Calculated properties

Calculations on trigonal Ge1 Mg4 O8 Si1 [P3m1] with DFT (LDA) yield an enthalpy of formation of -2.88 eV atom⁻¹.
With PBE+D2, we obtain for SnMgS2 [P4mm] (remark: doubtful: it includes the strain energy of another functional's geometry) an enthalpy of formation of -0.71 eV atom⁻¹.
With DFT-PBEsol, we obtain for tetragonal bismuth nickel oxide [P4mm] an enthalpy of formation of -1.05 eV atom⁻¹.
Calculations on orthorhombic Au3 Cu3 Sn2 [Pmm2] with DFT-PBE (remark: doubtful: it includes the strain energy of another functional's geometry) yield an enthalpy of formation of 0.00 eV atom⁻¹.
Calculations on trigonal Al1 Cu2 In1 O4 [P-3m1] with PBE+D3 (remark: doubtful: it includes the strain energy of another functional's geometry) yield an enthalpy of formation of -1.50 eV atom⁻¹.
Calculations on orthorhombic Al1 B7 P8 [Pmm2] with r2SCAN+D4 (remark: doubtful: it includes the strain energy of another functional's geometry) yield an enthalpy of formation of 0.08 eV atom⁻¹.
With SevenNet-0 (machine-learned potential), we obtain for tetragonal Hf1 S10 Zr4 [I4/m] an enthalpy of formation of -1.39 eV atom⁻¹.
With DFT-PBEsol, we obtain for YAuTi2O6 [Pmn21] an enthalpy of formation of -2.67 eV atom⁻¹.
With DFT (LDA), we obtain for Al2NP [P3m1] an enthalpy of formation of -0.86 eV atom⁻¹.
With DFT-PBE, we obtain for trigonal Al1 As6 In5 [P3m1] an enthalpy of formation of -0.27 eV atom⁻¹.
Calculations on tetragonal B2 Ga2 In1 P5 [I-4m2] with LAK yield an enthalpy of formation of -0.21 eV atom⁻¹.
With PET-OMat-S+D3(BJ) (machine-learned potential), we obtain for trigonal Al1 B1 N2 [P3m1] an enthalpy of formation of -1.09 eV atom⁻¹.
With DFT-PBE, we obtain for trigonal Al1 Mn8 Nb1 Ta2 [P3m1] an enthalpy of formation of -0.21 eV atom⁻¹.
With DFT (LDA), we obtain for tetragonal Mg1 O3 Sn2 [P4/nmm] an enthalpy of formation of -1.68 eV atom⁻¹.
Calculations on CuGaAsBr [I212121] with DFT-PBE yield an enthalpy of formation of -0.23 eV atom⁻¹.
With MACE-MPA-0 (machine-learned potential), we obtain for trigonal C8 Si7 Zr1 [P3m1] an enthalpy of formation of -0.15 eV atom⁻¹.
Calculations on orthorhombic Sc1 Sn2 V1 [Pmn2_1] (spins ferromagnetic) with DFT-r2SCAN (remark: doubtful: it includes the strain energy of another functional's geometry) yield an enthalpy of formation of -0.19 eV atom⁻¹.
With MACE-MPA-0+D3(BJ) (machine-learned potential), we obtain for rhombohedral Cd1 Mg1 S5 Zn3 [R3m] an enthalpy of formation of -0.94 eV atom⁻¹.
With DFT-PBEsol, we obtain for trigonal Mo1 Nb1 P4 Ta2 [P3m1] an enthalpy of formation of -0.97 eV atom⁻¹.
With DFT-r2SCAN, we obtain for orthorhombic Ge2 Ni1 Ru1 [Pmn2_1] an enthalpy of formation of -0.30 eV atom⁻¹.
With DFT-PBE, we obtain for rhombohedral Si2 Ta1 W1 [R-3m] an enthalpy of formation of 0.27 eV atom⁻¹.
With PET-OMat-S (machine-learned potential), we obtain for ReRu9 [P-6m2] an enthalpy of formation of -0.01 eV atom⁻¹.
Calculations on orthorhombic Cl1 I1 Tl2 [Amm2] with MACE-MPA-0 (machine-learned potential) yield an enthalpy of formation of -0.93 eV atom⁻¹.
With r2SCAN+rVV10, we obtain for rhombohedral C1 N1 Ti1 V1 [R3m] (remark: doubtful: it includes the strain energy of another functional's geometry) an enthalpy of formation of -1.25 eV atom⁻¹.